Compound; Symmetry; System; Functional; Remark; Result; experimental value
orthorhombic Pt2Ta; Immm, orthorhombic; -; r2SCAN meta-GGA; without LO-TO splitting; maximum zone-center phonon frequency (no LO-TO splitting) 171 cm-1; -
cubic GaNiTa; F-43m, cubic; -1% biaxial strain in the (001) plane; PET-OMat-S (machine-learned potential); without LO-TO splitting; maximum zone-center phonon frequency (no LO-TO splitting) 271 cm-1; -
hexagonal Ba2SiZn3; P-6m2, hexagonal; -; r²SCAN+SOC; -; volume per atom 27.7 Å3/atom; -
tetragonal AgCa2GaTe4; I-42m, tetragonal; -; GGA-PBEsol; -; volume per atom 36.0 Å3/atom; -
monoclinic FeRbSe2; C2/c, monoclinic; -; PBEsol+SOC; -; "max. atomic spin moment ms 3.055 Bohr magnetons; largest single-atom μ_orb (magnitude) 0.077 Bohr magnetons"; ordered moment = 2.66 μB (for Fe, moment perpendicular to chain)
orthorhombic As3CsMgZn3; Pmm2, orthorhombic; -; HSE06 hybrid DFT; -; volume per atom 24.5 Å3/atom; -
tetragonal PdRh5; P4/mmm, tetragonal; -; HSE06 hybrid DFT; -; density of states within about 0.2 eV of the Fermi energy 0.989 states/eV per atom; -
orthorhombic OsPSb; Pmn21, orthorhombic; -; TASK; -; electron effective mass m* 0.58 mₑ; -